## aqueous-phase [Zn(C₆H₄O₂)(OH)(H₂O)]−, distorted tetrahedral, singlet, ligand bound by 2 phenolic O; ligand, in any protonation state: catecholate
B3LYP-D4/C-PCM with no outer waters results
O-H bond distance (most positive H): 0.972 Å
E_ZPE: 320.4 kJ/mol
CN_Zn: 4

## [TiCl₄(H₂O)₂] in water, octahedral, spin multiplicity 1
B3LYP-D4/C-PCM with no outer waters results
O-H bond distance (most positive H): 0.972 Å
E_ZPE: 142.1 kJ/mol
CN_Ti: 6

## aqueous-phase [BF₃(OH)]−, tetrahedral configuration, multiplicity 1
B3LYP-D4/C-PCM with no outer waters results
O-H bond distance (most positive H): 0.967 Å
E_ZPE: 65.7 kJ/mol
CN_B: 4

## [Fe(NO₂)(H₂O)₅]2+ (solvent: water), pentagonal bipyramidal, sextet, ligand bound by 2 O; ligand, in any protonation state: nitrite
B3LYP-D4/C-PCM with no outer waters results
O-H bond distance (most positive H): 0.973 Å
E_ZPE: 353.6 kJ/mol
CN_Fe: 7

## [Ce(HO₂)₂(H₂O)₅]+ in water, distorted tricapped trigonal prismatic, doublet, ligand bound by 2 O and 2 OH, protonated at coordinated O ×2; ligand, in any protonation state: peroxide
B3LYP-D4/C-PCM with no outer waters results
O-H bond distance (most positive H): 0.971 Å
E_ZPE: 391.6 kJ/mol
CN_Ce: 9

## [TeCl₄(H₂O)₂] in water, octahedral, spin multiplicity 1
B3LYP-D4/C-PCM with no outer waters results
O-H bond distance (most positive H): 0.973 Å
E_ZPE: 136.5 kJ/mol
CN_Te: 6

## aqueous-phase [In(C₆H₄O₂)₂(H₂O)₂]−, octahedral, singlet, ligand bound by 4 phenolic O; ligand, in any protonation state: catecholate
B3LYP-D4/C-PCM with no outer waters results
O-H bond distance (most positive H): 0.972 Å
E_ZPE: 579.1 kJ/mol
CN_In: 6

## aqueous-phase [Hf(C₃H₂O₄)(OH)₃(H₂O)]−, distorted octahedral, singlet, ligand bound by 2 carboxyl O; ligand, in any protonation state: malonate
B3LYP-D4/C-PCM with no outer waters results
O-H bond distance (most positive H): 0.971 Å
E_ZPE: 299.5 kJ/mol
CN_Hf: 6